First-principles data

compound & case & method & remark & result \\
\hline
Σ3 (112)[1-10] symmetric tilt CSL boundary in CsCl-type RhAl with Rh substituted by Si & substituting on the most compressed Rh site, one solute atom per 0.87 nm² & DFT-r2SCAN & not checked against measurements & E_seg relative to a substitutional site in bulk RhAl (negative if bound) -0.27 eV \\
a-HfO2 slab with 6.7 surface OH per nm² & reaction O-[C4H12NSi]* + Hf(NMe2)4 → O-Hf(NMe2)3* + [C4H12NSi]NMe2 (Hf(NMe2)4 = tetrakis(dimethylamido)hafnium) at a full inhibitor layer of bis(dimethylamino)dimethylsilane (bound by SiMe2(NMe2)2 + H* → SiC4H12N* + C2H7N; 1.7 per nm²), 1.19 nm² cell & rev-vdW-DF2//r²SCAN+rVV10 & not checked against measurements; a higher saddle may lie on the way; an unconfirmed saddle; one patch of a glass that a learned potential made; other bonds change too & ΔE‡ relative to the separated reactants 1.04 eV; activation barrier from the adsorbed state 1.78 eV \\